c-In2O3, N–N complex (NO–NO), charge +3, spin 1/2, about C1 symmetry, nucleus: In with 5 O at 2.09 to 2.18 Å, 3.58 Å from the atom with the most spin
functional: HSE
¹¹⁵In nuclear quadrupole coupling constant: 317 MHz
asymmetry parameter η: 0.07
site spin magnetisation (Voronoi-cell integration): 0.004 electrons
N_p↑ − N_p↓ in the atom's PAW sphere: 0.001 electrons
d-orbital spin population in the atom's PAW sphere: 0.001 electrons

monoclinic InGaZnO4 in #10, Cr-on-Ga substitution (CrGa), Ga and Zn ordered in rows, charge +1, spin 1, about Cs symmetry, nucleus: In with 6 O at 2.16 to 2.27 Å, 3.61 Å from the atom with the most spin
functional: r²SCAN on HSE06 geometries
¹¹⁵In nuclear quadrupole coupling constant: 200 MHz
site spin magnetisation (Voronoi-cell integration): 0.004 electrons